{"formula": "CuHf23N12", "sg": "Pmm2, orthorhombic", "xc": "r2SCAN meta-GGA", "atomic volume [A^3/atom]": 15}